Simulation summary

r²SCAN gives SrMn2Sb2 (#109) a largest local moment of 4.16 μB, a net magnetization of 0.00 T and a ferromagnetic stabilization energy relative to the lowest competing magnetic order of -308.8 meV per magnetic atom. r²SCAN predicts that Cr3V2O8 (P1) has a largest local moment of 2.33 μB, a net magnetization of 0.00 T and a ferromagnetic stabilization energy relative to the lowest competing magnetic order of -37 meV per magnetic atom. r²SCAN predicts that La2AlVO6 (#14) has a largest local moment of 1.43 μB, a net magnetization of 0.00 T and a ferromagnetic stabilization energy relative to the lowest competing magnetic order of -13 meV per magnetic atom. r2SCAN+U gives Cs4Tl3Ni2F11 (#139) a largest local moment of 1.73 μB, a net magnetization of 0.00 T and a ferromagnetic stabilization energy relative to the lowest competing magnetic order of -47 meV per magnetic atom. r²SCAN predicts that MnCoB (#127) has a largest local moment of 3.04 μB, a net magnetization of 1.85 T and an abs((N_↑ − N_↓)/(N_↑ + N_↓)) at E_F of 19 %. r2SCAN+U predicts that CuNiF6 (#14) has a largest local moment of 1.17 μB, a net magnetization of 0.13 T and a ferromagnetic stabilization energy relative to the lowest competing magnetic order of -66 meV per magnetic atom. r²SCAN predicts that CuMn2S4 (#227) has a largest local moment of 3.53 μB, a net magnetization of 0.67 T, an abs((N_↑ − N_↓)/(N_↑ + N_↓)) at E_F of 100 % and a ferromagnetic stabilization energy relative to the lowest competing magnetic order of 30 meV per magnetic atom. r2SCAN+U predicts that Na7Mn2Cl9F2 (#71) has a largest local moment of 4.21 μB, a net magnetization of 0.00 T and a ferromagnetic stabilization energy relative to the lowest competing magnetic order of -17 meV per magnetic atom.